According to DFT-r2SCAN, Ni6MoO12 (#148) has a max. atomic spin moment m_s of 1.070 μB.
According to DFT-PBEsol, MgMnSSe (#160) (remark: not the ground state) has a max. atomic spin moment m_s of 4.234 μB and a direction-averaged hole mass m_h (harmonic mean) of 0.606 m_0.